Simulation summary

At the r²SCAN+D4 level, InSb3Se3Te3 (space group Cm) shows a computed smallest direct gap of 0.513 eV.